DFT results

RPBE//r2SCAN+rVV10 predicts that the reaction Y-O-H* + SiH(NMe2)3 → Y-O-SiH(NMe2)2* + HNMe2 (next cycle's ligand exchange; following O-H* + YCp3 → O-Y(C5H5)2* + CpH and then O-Y(C5H5)2* + H2O → O-Y(C5H5)(OH)* + CpH and then O-Y(C5H5)(OH)* + H2O → O-Y(OH)2* + CpH; the grafted Y is bonded to three O and one OH of the surface) on OH-terminated α-cristobalite SiO2(101) with 4.9 OH nm⁻² as single silanols (1.63 nm² cell) (remark: not checked against measurements; a surface group had already gained or lost an atom, unlike in the equation; the reference surface relaxed to a lower form; the starting fragment isn't quite the equation's) has an adsorption energy before reaction (negative if bound) of 0.31 eV, a reaction energy (from the separated reactants to the separated products) of -0.21 eV, a reaction energy (from the separated reactants to the separated products, at the best site found) of -0.75 eV, a reaction energy (from the separated reactants to the adsorbed products, before desorption) of -0.13 eV and a desorption energy of the gaseous product of -0.08 eV. RPBE//r2SCAN+rVV10 gives the reaction SiH4(g) → SiH3* + H* (dissociative adsorption) at two atoms of one trimer (bare As and bare As) on clean InAs(111)B-2×2 (1.92 nm² cell) (remark: not checked against measurements) an adsorption energy before reaction (negative if bound) of 0.19 eV. HSE06-D3(BJ)//r2SCAN+rVV10 predicts that the reaction SnH4(g) + H* → SnH3* + H2(g) (exchange with a surface group; the two bonds swap partners) at a surface Ge atom on hydrogen-terminated Ge(001)-2×1 surface (2.56 nm² cell) (remark: not checked against measurements) has an adsorption energy before reaction (negative if bound) of -0.39 eV, a reaction energy (from the separated reactants to the separated products) of -0.78 eV, a reaction energy (from the separated reactants to the adsorbed products, before desorption) of -0.81 eV and a desorption energy of the gaseous product of 0.03 eV. HSE06-D3(BJ)//r2SCAN+rVV10 gives the ligand transfer F* + Al(CH3)3 → CH3* + AlF(CH3)2, which hands CH3 to a top In atom (originally bonded to 3 O and 3 F; already with 1 CH3 in place of as many F) on fluorinated In2O3(111) surface of the bixbyite phase at a F coverage of 3.4 nm⁻² (1.78 nm² cell) (remark: not checked against measurements; the reagent may bind far more strongly at the surface's O) an adsorption energy before reaction (negative if bound) of -1.77 eV. HSE06-D3(BJ)//r2SCAN+rVV10 predicts that the reaction Si-H* + InMe2(dmp) → Si-InMe(dmp)* + CH4 (ligand exchange on a hydrogen-ended surface; dmp = 3-dimethylaminopropyl) on H:Si(100)-2×1 with both atoms of every dimer singly terminated (1.18 nm² cell) (remark: not checked against measurements) has an adsorption energy before reaction (negative if bound) of -0.68 eV, a reaction energy (from the separated reactants to the separated products) of -1.61 eV, a reaction energy (from the separated reactants to the separated products, at the best site found) of -1.68 eV and a reaction energy (from the separated reactants to the adsorbed products, before desorption) of -1.50 eV. RPBE//r2SCAN+rVV10 predicts that the reaction CCl4(g) → CCl3* + Cl* (dissociative adsorption; CCl3 goes to the As atom and Cl to the Ga atom) at the two atoms of one dimer (bare Ga and bare As) on c(4×4)α reconstruction of clean GaAs(001) (the dimer is the middle one of its block, 1.28 nm² cell) (remark: not checked against measurements) has an adsorption energy before reaction (negative if bound) of 0.26 eV and a reaction energy (from the separated reactants to the product) of -0.78 eV. RPBE//r2SCAN+rVV10 gives the ligand transfer F* + TiCl4 → Cl* + TiFCl3, which hands Cl to a top Zr atom (originally bonded to 6 F; already with 1 Cl in place of as many F) on β-ZrF4 (100) surface (1.54 nm² cell) (remark: not checked against measurements) an adsorption energy before reaction (negative if bound) of 0.69 eV, a reaction energy (from the separated reactants to the separated products) of 0.41 eV, a reaction energy (from the separated reactants to the adsorbed products, before desorption) of 0.96 eV and a desorption energy of the gaseous product of -0.55 eV. HSE06-D3(BJ)//r2SCAN+rVV10 predicts that the reaction O-H* + Sn(iPr)(NMe2)3 → O-Sn(iPr)(NMe2)2* + HNMe2 (first ligand exchange) on OH-covered a-InGaZnO4 with 6.9 OH sites per nm² (1.16 nm² cell) (remark: not checked against measurements; one patch of a glass that a learned potential made) has an adsorption energy before reaction (negative if bound) of -1.65 eV, a reaction energy (from the separated reactants to the separated products) of -1.60 eV, a reaction energy (from the separated reactants to the separated products, at the best site found) of -2.14 eV, a reaction energy (from the separated reactants to the adsorbed products, before desorption) of -2.19 eV and a desorption energy of the gaseous product of 0.59 eV. r2SCAN+rVV10 gives the etch step (*Ge)2(*SiH)Ge• + IF5(g) → (*Ge)2(*SiH)GeF + IF4(g) (the dangling bond taking F from IF5) on Si0.5Ge0.5(100)-2×1 with one H saturating the dangling bond of each dimer atom (1.22 nm² cell) (remark: not checked against measurements; one random arrangement of the alloy) an adsorption energy before reaction (negative if bound) of -0.34 eV. RPBE//r2SCAN+rVV10 predicts that the reaction O-H* + Pt(acac)2 → O-Pt(acac)* + Hacac (first ligand exchange) on hydroxylated α-Al2O3 (0001) with a bridging OH density of 15.3 nm⁻² (1.37 nm² cell) (remark: not checked against measurements) has an adsorption energy before reaction (negative if bound) of 0.76 eV, a reaction energy (from the separated reactants to the separated products) of 0.86 eV, a reaction energy (from the separated reactants to the adsorbed products, before desorption) of 2.17 eV and a desorption energy of the gaseous product of -1.30 eV. r2SCAN+rVV10 predicts that the reaction O-H* + BH3 → O-BH2* + H2 (first ligand exchange) on (-111) surface of monoclinic HfO2, hydroxylated with 2.3 terminal and 2.3 bridging OH per nm² (1.31 nm² cell) (remark: not checked against measurements) has an adsorption energy before reaction (negative if bound) of -2.03 eV. r2SCAN+rVV10 gives the etch step CF3I(g) → CF2 (near the surface, with no covalent bond to it) + F (on 1 Si) + I (on 1 C and 1 Si) (CF3I breaking its C-I bond) on bare 4H-SiC (11-20) slab (1.07 nm² cell) (remark: not checked against measurements) an adsorption energy before reaction (negative if bound) of -1.03 eV and a reaction energy (from the separated reactants to the product) of -1.53 eV. RPBE//r2SCAN+rVV10 gives the ligand transfer F* + Al(CH3)3 → CH3* + AlF(CH3)2, which hands CH3 to a top La atom (originally bonded to 9 F; already with 1 CH3 in place of as many F) on LaF3(0001) surface (1.33 nm² cell) (remark: not checked against measurements) an adsorption energy before reaction (negative if bound) of -0.11 eV and a reaction energy (from the separated reactants to the adsorbed products, before desorption) of 1.03 eV. RPBE//r2SCAN+rVV10 predicts that the reaction H2O(g) + Cl* → OH* + HCl(g) (exchange with a surface group; the molecule's H atom bonds to the surface group's Cl atom, and the rest of the molecule stays on the surface) at a surface Ga atom on otherwise clean GaN(10-10) (a neighbouring N bears H, 1.32 nm² cell) (remark: not checked against measurements) has an adsorption energy before reaction (negative if bound) of -1.07 eV and a reaction energy (from the separated reactants to the separated products) of 0.98 eV. RPBE//r2SCAN+rVV10 gives the reaction N-H* + Si(OMe)4 → N-Si(OMe)3* + MeOH (first ligand exchange) on (0001)-oriented beta-Si3N4 with surface concentrations of 6.0 NH2/nm2 and 6.0 NH/nm2 (1.50 nm² cell) (remark: not checked against measurements) an adsorption energy before reaction (negative if bound) of 0.25 eV, a reaction energy (from the separated reactants to the separated products) of 0.72 eV, a reaction energy (from the separated reactants to the separated products, at the best site found) of 0.66 eV, a reaction energy (from the separated reactants to the adsorbed products, before desorption) of 1.13 eV and a desorption energy of the gaseous product of -0.40 eV. HSE06-D3(BJ)//r2SCAN+rVV10 gives the etch step *ZrF + HF(g) → *ZrF-F + H (on 1 O), where F is shared with Zr (HF splitting its H-F bond; once the site has reacted with 1 HF) on bare (-111) surface of monoclinic ZrO2 (1.33 nm² cell) (remark: not checked against measurements) an adsorption energy before reaction (negative if bound) of -1.11 eV and a reaction energy (from the separated reactants to the product) of -1.38 eV. rev-vdW-DF2//r2SCAN+rVV10 predicts that the reaction NH2* + H2O2 → OOH* + NH3 (surface group's replacement) on (NH2 + H)/AlN(10-10) at a coverage of one NH2 on each surface Al and one H on each surface N (0.93 nm² cell) (remark: not checked against measurements) has an adsorption energy before reaction (negative if bound) of -0.75 eV and a reaction energy (from the separated reactants to the separated products, at the best site found) of -0.96 eV. RPBE//r2SCAN+rVV10 predicts that the ligand transfer F* + AlCl(CH3)2 → Cl* + AlF(CH3)2, which hands Cl to a top Hf atom (originally bonded to 6 F; already with 1 Cl in place of as many F) on HfF4(100) (1.52 nm² cell) (remark: not checked against measurements) has an adsorption energy before reaction (negative if bound) of -0.40 eV, a reaction energy (from the separated reactants to the separated products) of 0.73 eV, a reaction energy (from the separated reactants to the adsorbed products, before desorption) of 0.08 eV and a desorption energy of the gaseous product of 0.66 eV. rev-vdW-DF2//r2SCAN+rVV10 gives the reaction Si2H6 → SiH3* + SiH3* (dissociative adsorption) on pristine Co(0001) surface (0.84 nm² cell) (remark: not checked against measurements) an adsorption energy before reaction (negative if bound) of -3.45 eV and a reaction energy (from the separated reactants to the product) of -3.22 eV. HSE06-D3(BJ)//r2SCAN+rVV10 gives the reaction O-In(NMe2)2* + H2O → O-In(NMe2)(OH)* + HNMe2 (co-reactant's ligand exchange; following O-H* + In(NMe2)3 → O-In(NMe2)2* + HNMe2; the grafted In is bonded to one O and one OH of the surface) on hydroxylated rutile-SnO2(110) carrying 4.7 terminal OH nm⁻² and 4.7 bridging OH nm⁻² (1.29 nm² cell) (remark: not checked against measurements; sensitive to the slab's thickness; the starting fragment isn't quite the equation's) an adsorption energy before reaction (negative if bound) of -0.89 eV, a reaction energy (from the separated reactants to the separated products) of -0.19 eV, a reaction energy (from the separated reactants to the separated products, at the best site found) of -0.27 eV, a reaction energy (from the separated reactants to the adsorbed products, before desorption) of -1.00 eV and a desorption energy of the gaseous product of 0.80 eV. ωB97M-V//r2SCAN+rVV10 gives the ligand transfer O* + SOF2 → O-SOF* + F*, which hands F to a top Zn atom (originally bonded to 3 O) on bare wz-ZnO(10-10) (1.34 nm² cell) (remark: not checked against measurements) an adsorption energy before reaction (negative if bound) of -0.91 eV and a reaction energy (from the separated reactants to the product) of -2.33 eV. HSE06-D3(BJ)//r2SCAN+rVV10 predicts that the etch step COF2(g) → COF (on 1 Ga and 1 O) + F (on 2 Ga), with the surface's Ga-O parted (COF2 breaking its C-F bond) on bare β-Ga2O3(010) (1.37 nm² cell) (remark: not checked against measurements; the surface is metastable, as it has a lower form) has an adsorption energy before reaction (negative if bound) of -0.69 eV and a reaction energy (from the separated reactants to the product) of -3.50 eV.